First-principles data

Si(110) whose top-layer Si atoms each carry one H, etch step (*Si)(*SiH)SiF2 + H2O(g) → (*Si)SiF2(OH) + *SiH2 (H2O breaking the Si-Si chain bond; once the site has reacted with 1 HF), 1.25 nm² slab cell; ωB97M-V//r²SCAN+rVV10 (remark: r2SCAN+rVV10 missed its lab check on barriers); activation energy from the adsorbed state 1.49 eV; energy of the TS referenced to the separated reactants 1.26 eV; Ea,rev 1.44 eV